Calculated properties

pre-reaction complex of the gas-phase oxidative addition Ru(CH2CHCH2)2 + H2O → RuH(CH2CHCH2)2(OH), S = 0
functional: ωB97X-D3(BJ)
O-H distance (bond that the reaction breaks): 0.97 Å
O-H Mayer bond order (bond that the reaction breaks): 0.97
Ru-O distance (bond that the reaction forms): 2.24 Å
Ru-O Mayer bond order (bond that the reaction forms): 0.26
Ru-H distance (bond that the reaction forms): 2.66 Å
Ru-H Mayer bond order (bond that the reaction forms): 0.00

the gas-phase oxidative addition RuCl2(CO)2 + CH3OH → RuH(CH3O)Cl2(CO)2
functional: ωB97X-D3(BJ)
O-H distance (broken bond, in the product): 2.42 Å
O-H Mayer bond order (broken bond, in the product): 0.05
Ru-O distance (new bond in the product): 1.86 Å
Ru-O Mayer bond order (new bond in the product): 0.92
Ru-H distance (new bond in the product): 1.56 Å
Ru-H Mayer bond order (new bond in the product): 0.84